Calculated properties

HSEsol+SOC predicts that TaCu$_2$Al (space group Cmmm) has a calculated electronic band gap of 0.00 eV. r2SCAN+D3(BJ) predicts that NaAgF$_2$ (space group P2$_1$/m) (-1% uniaxial strain parallel to [100]) has a strain energy E$_s$ of 0.314 meV per atom and a σ (uniaxial, tension positive) of -0.776 GPa. PBEsol gives CuAuSn (space group I4/mmm) (+1.5% uniaxial strain along [110]) an atomic volume of 17.8 Å^3/atom. HSE06 gives WPt$_2$Cu (space group P4/mmm) (biaxial ε$_∥$ = +0.75%, (100) plane) a lowest ω$_{opt}$(Γ) (< 0 if imaginary) of 100.8 1/cm. TM gives NbHfCN (space group R3m) an atomic volume of 11.4 Å^3/atom. optB88-vdW gives HgMnPd (space group P4/nmm) (remark: not the ground state) a calculated electronic band gap of 0.00 eV. PBEsol predicts that SrMg2Y (space group P4/mmm) has a ΔE$_f$ of -0.06 eV/atom. PBEsol gives L21 TiRu$_2$Ge (shear strain of +3.6% between the [110] and [001] directions) a lowest ω$_{opt}$(Γ) (< 0 if imaginary) of 192.2 1/cm. r2SCAN gives In$_5$B$_2$AsSb$_6$ (space group R3m) (remark: without LO-TO splitting) an ω$_{max}$(Γ) of 583 1/cm. HSE06 predicts that β-HfMo$_2$O$_8$ (-1.5% uniaxial strain parallel to [100]) has a distance from molybdenum to the furthest atom in its first coordination sphere of 2.012 Å and a mean transverse normal strain of 0.831 %. PET-OMAD-S (machine-learned potential) gives NaAlSe$_2$ (space group I-42d) a Voigt–Reuss–Hill shear modulus of 11.09 GPa, an isotropic Young's modulus in the Voigt–Reuss–Hill (VRH) scheme of 29.50 GPa, an elastic stiffness coefficient c$_{11}$ of 65.19 GPa, an elastic stiffness coefficient c$_{12}$ of 25.27 GPa, an elastic stiffness coefficient c$_{13}$ of 25.47 GPa and an elastic stiffness coefficient c$_{33}$ of 24.09 GPa. PBEsol gives Sn$_4$ZnTe$_5$ (space group I4) an elastic stiffness coefficient c$_{33}$ of 100.2 GPa, an elastic stiffness coefficient c$_{44}$ of 12.96 GPa, a VRH Poisson's ratio of 0.298, a polycrystalline P-wave velocity of 3.282 km s⁻¹, an aggregate shear-wave velocity V$_S$ of 1.761 km s⁻¹ and a θ$_D$ from elastic constants of 189.5 K.